HSE06 run on CaAl2S4 in I422, tetragonal, -1.6% axial strain in the [100] direction finished: mean electron effective mass = 0.45 electron masses
PBEsol run on ordered ZnSe0.2Te0.8 in I-4m2, tetragonal finished: mean electron effective mass = 0.09 electron masses
r2SCAN run on K2PbMnV2O8 in P-3m1, trigonal finished: mean electron effective mass = 1.68 electron masses
r2SCAN-L run on MgLi2SiS4 in I-42m, tetragonal finished: mean electron effective mass = 0.54 electron masses
TASK run on Cd3Be2S5 in Imm2, orthorhombic finished: mean electron effective mass = 0.28 electron masses
r2SCAN+rVV10+SOC run on GeCl3F3Si in C2/m, at 2 GPa finished: mean electron effective mass = 0.75 electron masses
SCAN run on ordered Ba2GeN2BrI0.5Cl0.5 in P1, triclinic finished: mean electron effective mass = 0.45 electron masses
PBEsol run on ZnSe in R3m, rhombohedral finished: mean electron effective mass = 0.09 electron masses [experiment: ZnSe (zincblende): electron mass 0.17 m_e (density-of-states)]
r2SCAN+D3(BJ) run on ordered Hf0.5Zr0.5S1.25Se0.75 in Pm, monoclinic, shear strain of +1.5% between the [100] and [010] directions finished: mean electron effective mass = 0.48 electron masses
LAK run on Cs2NbO3F in I4mm, tetragonal (remark: doubtful) finished: mean electron effective mass = 0.50 electron masses
r2SCAN run on LiHgSeH in R-3m finished: mean electron effective mass = 0.16 electron masses
rVV10 run on C7H8Te in P2_1, monoclinic, at the lattice parameters of C7H8Se (remark: doubtful) finished: mean electron effective mass = 2.21 electron masses
rVV10 run on C2H5N3O3 in Cc, monoclinic finished: mean electron effective mass = 2.28 electron masses
rev-vdW-DF2 run on ZnGa2S4 in P-3m1, at 8 GPa finished: mean electron effective mass = 0.44 electron masses
TASK run on Ga4TeSe3 in Cm, +2.4% uniaxial strain along [010] finished: mean electron effective mass = 0.33 electron masses
AK13 run on Rb2NaNF6 in Fm-3m, cubic finished: mean electron effective mass = 3.14 electron masses
rVV10 run on C5H12N2S in P2_1/c, monoclinic (remark: doubtful) finished: mean electron effective mass = 3.29 electron masses
mTASK run on ordered Ca3As1.5P0.5 in Cm, monoclinic finished: mean electron effective mass = 0.58 electron masses
r2SCAN+D3(BJ) run on PSF3 in Pmn21 finished: mean electron effective mass = 0.63 electron masses
r2SCAN run on ordered PbSr0.5Ca0.5Te2 in P2/m, monoclinic finished: mean electron effective mass = 0.23 electron masses
EV93 run on BaCaAl4Se4Te4 in C222, +0.75% uniaxial strain along [010] finished: mean electron effective mass = 0.47 electron masses
HSE06 run on ZnGa2SnO6 in R3, +3% uniaxial strain along [11-20], other dimensions held finished: mean electron effective mass = 0.23 electron masses
BLYP+D3 run on ordered Cd0.75Mg0.25S0.5Te0.5 in Pmm2, orthorhombic, (100) in-plane biaxial strain of +0.8% finished: mean electron effective mass = 0.11 electron masses
r2SCAN+D4 run on C14H12O8S4 in P-1, triclinic finished: mean electron effective mass = 3.21 electron masses